First-principles data

H/Si(001)-(2×1), reaction SiCl2(g) + H* → SiHCl2* (insertion in a surface bond) at a surface Si atom, 2.36 nm² supercell / transition-state theory on RPBE//r2SCAN+rVV10 (remark: not checked against measurements) / decadic logarithm of the rate per available site in 1/s, from the gas phase over the barrier, at 1 Torr and 400 °C: -4.7 / decadic logarithm of the rate per available site in 1/s, from the gas phase over the barrier, at 1 Torr and 600 °C: -3.3 / decadic logarithm of the rate per available site in 1/s, from the gas phase over the barrier, at 1 Torr and 800 °C: -2.3 / decadic logarithm of the rate per available site in 1/s, from the gas phase over the barrier, at 1 Torr and 1000 °C: -1.6